Simulation summary

Ti2SnSe6 (P-31m), at 2 GPa by r²SCAN+D3(BJ) → computed band gap 0.00 eV
Ba5AgZn4 (P4/mmm) by HSE06 → lowest zone-center optical phonon frequency (negative if imaginary) 26.58 cm-1